Within r2SCAN on HSE06 geometries, Mn_{i} in diamond cubic Si [Fd-3m] (charge 0, spin 3/2, about C3v symmetry, nucleus: Si with 4 Si at 2.34 to 2.40 Å and 1 Mn at 2.78 Å, 2.78 Å from the atom with the most spin, mean of 3 alike) is found to have a net spin on the atom (in its Voronoi cell) of -0.035 electrons.